| compound | symmetry | case | functional | remark | result |
|---|---|---|---|---|---|
| In3AlN3As | P3m1 | neutral N monovacancy (site 3 of 3), 32-atom cell, from the pure elements | HSE06 | doubtful: it includes the strain energy of another functional's geometry | energy of formation 2.25 eV |
| SnBiAs3S7 | Cm | - | PBEsol | doubtful: the cell and its end members may not have kept one structure | alloy formation enthalpy from the Cm parent compounds SnBi4S7 and SnAs4S7 0.238 meV atom⁻¹ |
| TiSTe | R-3m | nanosheet, 2 layers | optB88-vdW | doubtful | E_vac − E_F 5.33 eV |
| CaPd2O4 | I41/a | neutral Ca monovacancy, 28-atom cell, from the pure elements | r2SCAN | - | energy of formation 9.72 eV |
| Co4InO8 | F-43m | - | vdW-DF-C09 | - | density of electronic states g(E) within roughly 0.4 eV on either side of the Fermi level 0.880 states/eV per atom; electron spin polarization in an energy window around E_F -28.14 %; largest single-site spin moment (m_max) 0.205 μ_B |
| FeCo2Pt | - | (100)-oriented slab, about 7 Å thick, with Cu for the outermost Fe | PBEsol | - | average nearest-neighbor distance ⟨d_NN⟩ 2.473 Å; geometric thickness (center to center of the outermost atoms) 5.469 Å; substituent–host NN distance in the slab 2.529 Å |
| (100)-oriented Ru3PtNi2 surface | Pmma | 7.4 Å film | SOGGA | - | density of electronic states g(E) within roughly 0.2 eV on either side of the Fermi level 1.705 states/eV per atom |
| SnReS3Se | C2/m | - | BEEF-vdW | - | ΔE_f -0.19 eV/atom |
| ZrRh8Sb2 | Immm | neutral H interstitial, 33-atom cell, from the pure elements | r2SCAN | - | energy of formation -0.44 eV |
| U3Pd2PtIn3 | P-6 | - | optB88-vdW | - | density of electronic states g(E) within roughly 0.4 eV on either side of the Fermi level 1.929 states/eV per atom; electron spin polarization in an energy window around E_F 68.85 %; largest single-site spin moment (m_max) 2.158 μ_B |
| (001)-oriented HfTaAg surface | P4/nmm | 9.6 Å film | PET-OMat-S (machine-learned potential) | - | E_surf 3.12 J/m^2 |
| ZrVSe4 | P21 | - | HSEsol | - | net magnetization 0.17 μB per atom |
| (11-20)-oriented La2Ni3Ge surface | P-6m2 | 6.1 Å film | r2SCAN | - | density of electronic states g(E) within roughly 0.2 eV on either side of the Fermi level 1.120 states/eV per atom |
| SnTeS4 | Pmn21 | - | HSE06+D3(BJ) | doubtful | average electron effective mass 0.25 mₑ |
| Ta2VO6 | P42/mnm | Mg substituting for Ta, 1 in 8 | r2SCAN | not the ground state | a 4.707 Å; unit-cell parameter c 9.158 Å; mean distance between the dopant and its 6 nearest neighbours 2.086 Å; atomic volume change ΔΩ/Ω_0 -2.195 % |
| Hf5ZrC3N3 | Amm2 | neutral C-on-N antisite defect (next to 5 Hf and 1 Zr), 24-atom cell, from the pure elements | r2SCAN+SOC | doubtful: it includes the strain energy of another functional's geometry | energy of formation 1.42 eV |
| Fe3Co3Ni | P1 | - | AM05 | - | density of electronic states g(E) within roughly 0.4 eV on either side of the Fermi level 1.034 states/eV per atom; electron spin polarization in an energy window around E_F -54.73 %; largest single-site spin moment (m_max) 2.564 μ_B |
| Sc6PtSe2 | P-62m | - | MACE-MPA-0 (machine-learned potential) | - | ΔE_f -0.98 eV/atom |
| CdIn2SnAs2P2 | Fmm2 | - | r2SCAN | - | bulk modulus K 61 GPa |
| delafossite silver indium oxide | R-3m | Tl substituting for In, 1 in 7 | PBEsol | - | energy of substitution 2.42 eV |
| In3GaSe4 | R3m | - | r2SCAN+D3(BJ) | - | a 3.953 Å; unit-cell parameter c 50.14 Å |
| Ba2Ir3O9 | I23 | Sb substituting for Ir, 1 in 6 | r2SCAN | - | a 9.475 Å; mean distance between the dopant and its 6 nearest neighbours 2.002 Å; atomic volume change ΔΩ/Ω_0 0.729 % |
| oxovanadium(V) phosphate | - | neutral vanadium monovacancy in a sheet, 28-atom cell | PBEsol | - | theoretical occupied-unoccupied gap 0.088 eV |
| Zn3Tl2Se6 | R3 | - | PET-OMat-S+D3(BJ) (machine-learned potential) | - | ΔE_f -0.41 eV/atom |